Task: estimate the DFT (r2SCAN) result for a Zn atom (bonded to 4 O; 3.88 Å from the defect) at an O vacancy holding two H (charge 0; as two H on metals; the missing O was bonded to 1 In and 3 Zn; nearest metals Zn at 2.1 Å, Zn at 2.1 Å, Zn at 2.3 Å, In at 2.3 Å and Zn at 3.2 Å) in amorphous In-Zn oxide (In:Zn = 1:3) (remark: such values missed their lab check; a learned potential made the glass).
Answer: nuclear quadrupole coupling constant C_Q of ⁶⁷Zn 17.2 MHz and asymmetry η_Q of the quadrupole coupling tensor 0.74

Q: What does ωB97M-V//ωB97X-D3(BJ) give for the gas-phase dissociative electron attachment e⁻ + HCOOMe → OCH3⁻ + HCO (parent molecule: methyl formate) (remark: not checked against measurements)?
A: The thermochemical reaction threshold ΔE(0 K) is 2.74 eV.

Task: estimate the DFT (r2SCAN) result for a Ga atom (with a share of the trapped electrons; neighbours O at 1.87, 1.88 and 1.90 Å; nearest metal Ga at 2.57 Å; 1.66 Å from the defect) at an O vacancy (charge 0; the missing O was bonded to 3 Ga; nearest metals Ga at 1.4 Å, Ga at 1.7 Å, Ga at 1.9 Å, Zn at 3.5 Å and Zn at 3.5 Å) in amorphous indium gallium zinc oxide with an atomic ratio of In:Ga:Zn = 1:3:2 (remark: not checked against measurements; a learned potential made the glass; with the core hole its sign may differ).
Answer: initial-state Ga 1s core-level shift (CLS) from the mean Ga binding energy in the defect-free film -0.19 eV and initial-state Ga 1s core-level shift (CLS) from the same atom's binding energy in the pristine structure -0.14 eV

Q: What does transition-state theory on r2SCAN+rVV10 give for the reaction Mo(CO)6 → Mo(CO)5* + CO on a-HfO₂ (6.7 OH/nm²) (1.19 nm² cell, gas at 10 Pa) (remark: this method missed its lab check on sticking probabilities; one patch of a glass that a learned potential made)?
A: The log10 of the site-normalised net rate (s⁻¹) at 150 °C, parallel reactions not considered is -4.8, the log10 of the site-normalised net rate (s⁻¹) at 250 °C, parallel reactions not considered is -3.9, the log10 of the site-normalised net rate (s⁻¹) at 350 °C, parallel reactions not considered is -3.3 and the log10 of the site-normalised net rate (s⁻¹) at 450 °C, parallel reactions not considered is -2.8.

Task: estimate the PBEsol (partly with r2SCAN force constants) + T-matrix and Boltzmann transport result for interstitial copper (Cuᵢ) in InP (indium monophosphide) (charge +1, no free-carrier scattering, 1e20 defects/cm³) (remark: the same calculation in r2SCAN missed its lab check on dopants that give free carriers; the defect's scattering is probably a little low; rough, as an atom is too loosely held to be harmonic).
Answer: κ_L at 200 K 29.2 W/(m·K), κ_L at 400 K 16.8 W/(m·K) and κ_L at 600 K 11.6 W/(m·K)

Task: estimate the LAK on r2SCAN geometries result for an O atom (bonded to 1 In and 2 Ga at 1.86 to 2.20 Å) in amorphous In-Ga mixed oxide with a molar In-to-Ga ratio of 1:1 (defect-free, quenched sample 4) (remark: such values missed their lab check; a learned potential made the glass).
Answer: oxygen-17 quadrupolar coupling C_Q 5.46 MHz

Task: estimate the DFT (r2SCAN) result for a free-standing 0.16 nm thick (100) film of Mo in Im-3m (1 atomic layer) (remark: the relaxation wasn't fully converged; magnetic here, unlike the bulk, perhaps spuriously).
Answer: highest atom-resolved magnetic moment 3.61 μB and net magnetic moment per 1-atom cell (sum of atomic moments) 3.61 μB

Task: estimate the HSE06 on r2SCAN geometries result for the APB on (110) in GaSb (gallium(III) antimonide) in #216 (under 3% tensile strain along the plane's normal, counting the work against that constant stress, repeated every 32 Å) (remark: not checked against measurements).
Answer: theoretical band gap reduction 0.073 eV, valence band maximum relative to that of the perfect crystal 0.040 eV, conduction band offset relative to the perfect crystal (positive upward) -0.034 eV and theoretical band gap of the perfect crystal 0.449 eV

Q: What does RPBE at r2SCAN's lattice give for a vacancy of O next to interstitial H in rhombohedral LaAlO3 in R-3c (charge +1, C2 symmetry, local vibrational mode: the 2nd highest of 3) (remark: the H fills the vacancy)?
A: The harmonic vibrational frequency (80-site supercell, single k-point) is 1007 cm-1.

Task: estimate the transition-state theory on rev-vdW-DF2//r2SCAN+rVV10 result for the reaction O-H* + Ru(EtCp)2 → O-Ru(EtCp)* + EtCpH (Ru(EtCp)2 = bis(ethylcyclopentadienyl)ruthenium) at a full inhibitor layer of butyltrihydroxysilane (bound by Si(nBu)(OH)3 + H* → SiC4H11O2* + H2O; 2.8 per nm²) on amorphous SiO2 with 4.1 OH per nm² (1.45 nm² cell, gas at 10 Pa) (remark: not checked against measurements; from a constrained structure, not a true saddle; one patch of a glass that a learned potential made; the slab has a lower form; with estimated vibrations).
Answer: log10 of the site-normalised net rate (s⁻¹) at 150 °C, parallel reactions not considered -31.9, log10 of the site-normalised net rate (s⁻¹) at 250 °C, parallel reactions not considered -26.4 and log10 of the site-normalised net rate (s⁻¹) at 350 °C, parallel reactions not considered -22.7

Q: What does LAK give for Zr2Ir in I4/mcm (r2SCAN structure) (remark: the lattice has imaginary phonons at 295 K in one or more functionals)?
A: The ballistic conductance per unit area across the (001) plane is 0.500 ×10¹⁵ S/m², the ballistic conductance per unit area across the (100) plane is 0.516 ×10¹⁵ S/m², the ballistic conductance per unit area across the (110) plane is 0.515 ×10¹⁵ S/m², the ballistic conductance per unit area across the (101) plane is 0.531 ×10¹⁵ S/m² and the ballistic conductance per unit area across the (111) plane is 0.531 ×10¹⁵ S/m².

Q: What does DFT (r2SCAN) give for an O atom (bonded to 1 In and 3 Zn; 3.59 Å from the defect) at interstitial H (charge -1; as a hydroxyl; nearest metals Zn at 2.5 Å, Zn at 2.5 Å, Zn at 2.7 Å, Zn at 3.2 Å and Zn at 3.6 Å) in amorphous InGaZnO4 of low density (5.53 g/cm³) (remark: not checked against measurements; a learned potential made the glass; it may ionize in a larger cell; metals trap two of the electrons, and in HSE06 such forms are almost never as stable as charge +1; includes a lasting rearrangement of the glass; without the cell's charged background, about 0.2 eV higher per unit of positive charge; with the core hole its sign may differ)?
A: The initial-state O 1s core-level shift (CLS) from the mean O binding energy in the defect-free film is -0.18 eV and the initial-state O 1s core-level shift (CLS) from the same atom's binding energy in the pristine structure is -0.17 eV.

Task: estimate the r2SCAN+rVV10//rev-vdW-DF2 result for an adlayer of CH3O on Si-terminated C54-TiSi2(111) (1.36 nm² cell) (remark: not checked against measurements; the surface itself rearranges; may be far too high, as forms that rebuild the surface were set aside).
Answer: average formation energy ΔE_form per adsorbed species at 11.7 adsorbates/nm², with gaseous CH₄, H₂O and H₂ as references 0.40 eV

Task: estimate the B3LYP-D4/C-PCM result for the first transition state in the aqueous cleavage of the Ti-O bond of Ti(OH)2F-OTi(OH)3 (a cluster model of TiO2) by HF (3 further explicit waters, etchant at 1 mol/L, a path on which the metal first binds the new group; at this point: Ti-F forms and H transfer).
Answer: Ti-O bond distance (bond to the leaving group) 1.804 Å, imaginary frequency (absolute value) 72 cm-1, r(Ti–F, forming) 2.839 Å and angle of the bond being formed to the leaving-group bond 75 °

Task: estimate the hybrid DFT (HSE06) result for substitutional magnesium (Mg_{C}) in C (carbon) in #227 (in its lowest form at each charge).
Answer: variation in defect formation energy with Fermi level at the top of the valence band, charge state -2, isotropic volume change of -1.5% 496 meV, variation in defect formation energy with Fermi level at the top of the valence band, charge state -2, isotropic volume change of +1.5% -489 meV, formation energy shift for q = -2 at E_F = E_V under -2% in-plane biaxial strain on (001), energetically preferred orientation 850 meV, formation energy shift for q = -2 at E_F = E_V under +2% in-plane biaxial strain on (001), energetically preferred orientation -1675 meV, strain-induced shift in formation energy for the lowest-energy defect orientation, uniaxial stress along [110], -1% strain, q = -2, E_F = E_VBM 176 meV and strain-induced shift in formation energy for the lowest-energy defect orientation, uniaxial stress along [110], +1% strain, q = -2, E_F = E_VBM -417 meV

Task: estimate the r2SCAN+rVV10//rev-vdW-DF2 result for the elementary step Ru(CH₃CH)* + * → Ru* + CH₃CH* on Ru(101̄1) (remark: the same calculation in rev-vdW-DF2 missed its lab check; an earlier saddle may be higher).
Answer: energy barrier for the surface reaction from the adsorbed initial state 0.29 eV

Q: What does DFT (r2SCAN) give for an O vacancy near the interface of nitrided SiO2 on Si(001) (0.2 Å into the amorphous SiO2 from interface 1, total charge 0, reaction: Si-Si + H2 → Si-H + H-Si) (remark: one path at one site in one model; an end point may not be fully relaxed; not checked against measurements)?
A: The E_IS relative to neutral site + H₂(g) is 0.62 eV, the transition-state energy relative to the isolated neutral site and gas-phase H₂ is 2.07 eV and the relative energy of the final state (zero: separated neutral site and H₂ gas molecule) is 0.28 eV.

Task: estimate the rev-vdW-DF2 result for cyclo[C(CH2)CHCHCHCH] adsorbed on Al/Sc-terminated Al3Sc(111) precovered with 12.1 N per nm² (1.16 nm² cell) (remark: the surface itself rearranges; the layer rearranges into a lower form than its reference; the layer has a lower arrangement that the search missed; may include a further rebuilding of the surface).
Answer: minimum adsorbate–surface C–Al distance 2.10 Å, minimum adsorbate–surface C–Sc distance 2.50 Å and max. C-C bond length (adsorbate) 1.49 Å

Task: estimate the ωB97M-V//ωB97X-D3(BJ) result for the gas-phase oxidative addition IrCp(CO) + H2 → IrH2Cp(CO) (remark: this method missed its lab check on transition metals' reaction enthalpies; strong spin-orbit coupling is left out).
Answer: heat of reaction ΔH at 298 K -249.2 kJ mol⁻¹, Gibbs free energy change for the reaction at 100 °C and 1 bar -197.5 kJ mol⁻¹, Gibbs free energy change for the reaction at 200 °C and 1 bar -183.2 kJ mol⁻¹, Gibbs free energy change for the reaction at 300 °C and 1 bar -168.7 kJ mol⁻¹ and Gibbs free energy change for the reaction at 400 °C and 1 bar -154.2 kJ mol⁻¹

Task: estimate the HISS result for a Si dangling bond (backed by two Si and one O) with added OH near the interface of HfO2 on Si(001) (0.6 Å into the Si from interface 2, the lower (001) face of Si against HfO2) (remark: one site in one model; shallow levels aren't counted; a lower structure may be missing).
Answer: charge state stable for all Fermi levels in the Si band gap 0.00 e

Task: estimate the r2SCAN-D4//ωB97X-D3(BJ) result for electron-impact ion-pair formation from gas-phase MoOI₂ giving MoI₂⁺ and O⁻ (remark: not checked against measurements).
Answer: thermochemical reaction threshold ΔE(0 K) 13.20 eV

Q: What does BEEF-vdW on rescaled rev-vdW-DF2 geometries give for Cu-substituted IrAl(110) (one Al replaced in the terminating Al/Ir plane) (remark: the same calculation in rev-vdW-DF2 missed its lab check on pure metals)?
A: The formation energy of substitutional Cu on the Al site (referenced to the elemental solids) is 1.99 eV and the segregation energy ΔE_seg referenced to a like site 4.4 Å beneath the surface (negative values favour this site) is 0.01 eV.

Q: What does r2SCAN+rVV10 give for HfCp(NMe2)3 adsorbed on bare Si0.5Ge0.5(100), with buckled dimers (p(2×2)) (coverage 0.82 per nm², intact) (remark: partly dissociated, with a bond stretched by over 18%; one random arrangement of the alloy; at best metastable, as a reacted form is lower in r2SCAN+rVV10)?
A: The shortest Hf-Ge bond length between adsorbate and surface is 3.01 Å, the shortest N-Si bond length between adsorbate and surface is 1.87 Å, the largest Hf-N bond length change upon adsorption is 0.399 Å, the largest Hf-C bond length change upon adsorption is -0.093 Å and the largest C-N bond length change upon adsorption is 0.043 Å.

Task: estimate the r2SCAN-D4//ωB97X-D3(BJ) result for the gas-phase dissociative ionization e⁻ + ScI2 → ScI + I⁺ + 2 e⁻ (remark: not checked against measurements; includes a large, rough spin-orbit shift; a ground state's spin is unsure).
Answer: thermochemical reaction threshold ΔE(0 K) 13.91 eV